First-principles data

crystal, functional, remark, energy of formation per atom [eV per atom]
"amorphous Ga–As–Sb–Se (12 at.% Ga, 11.5 at.% As, 24 at.% Sb and 52.5 at.% Se)", r2SCAN+D3, a learned potential made the glass, -0.256
amorphous As–Se (16 at.% As and 84 at.% Se), r2SCAN+D3, a learned potential made the glass, 0.0501
"amorphous Ge–As–Se (11.5 at.% Ge, 24 at.% As and 64.5 at.% Se)", r2SCAN+D3, a learned potential made the glass, -0.0793
amorphous As19Se81, r2SCAN+D3, a learned potential made the glass, 0.0387
amorphous As24Ge11.5Ga10Se54.5, r2SCAN+D3, a learned potential made the glass, -0.201
"amorphous Ge–Sb–Se (23.5 at.% Ge, 8 at.% Sb and 68.5 at.% Se)", r2SCAN+D3, a learned potential made the glass, -0.177
amorphous AlLaSiOx (Al:La:Si = 38:38:24), r2SCAN, a learned potential made the glass, -3.321
amorphous SiAlOx (Si:Al = 52:48), r2SCAN, a learned potential made the glass, -2.988
amorphous As34Si11.5Se54.5, r2SCAN+D3, a learned potential made the glass, -0.145
"amorphous Ga–Ge–As–Te (9 at.% Ga, 10 at.% Ge, 21 at.% As and 60 at.% Te)", r2SCAN+D3, a learned potential made the glass, 0.0113
amorphous Ge18As13Se69, r2SCAN+D3, a learned potential made the glass, -0.110
amorphous As14Si10Te76, r2SCAN+D3, a learned potential made the glass, 0.0802
amorphous SiLaAlOx (Si:La:Al = 61:23:16), r2SCAN, a learned potential made the glass, -3.149
amorphous AlSiOx (Al:Si = 67:33), r2SCAN, a learned potential made the glass, -3.039
"amorphous Sr-Si-O-N (cation ratio Sr:Si = 51:49, N/(N+O) = 0.17)", r2SCAN, a learned potential made the glass, -2.793
"amorphous As–Sb–Te–Se (39 at.% As, 6 at.% Sb, 22 at.% Te and 33 at.% Se)", r2SCAN+D3, a learned potential made the glass, 0.0192
amorphous SiMgOx (Si:Mg = 79:21), r2SCAN, a learned potential made the glass, -2.892
amorphous SiTaOx (Si:Ta = 80:20), r2SCAN, a learned potential made the glass, -2.915
"amorphous Si-Y-Al-O-N (cation ratio Si:Y:Al = 77:14:9, N/(N+O) = 0.36)", r2SCAN, a learned potential made the glass, -2.295
amorphous Ge–Se (24 at.% Ge and 76 at.% Se), r2SCAN+D3, a learned potential made the glass, -0.128
amorphous AsTe (atomic ratio As:Te = 60:40), r2SCAN+D3, a learned potential made the glass, 0.115
"amorphous Si-Ta-Y-O-N (cation ratio Si:Ta:Y = 58:28:14, N/(N+O) = 0.36)", r2SCAN, a learned potential made the glass, -2.272
amorphous MgSiAlOx (Mg:Si:Al = 50:40:10), r2SCAN, a learned potential made the glass, -2.944
"amorphous Ge–Te–S (32 at.% Ge, 51.7 at.% Te and 16.3 at.% S)", r2SCAN+D3, a learned potential made the glass, -0.0300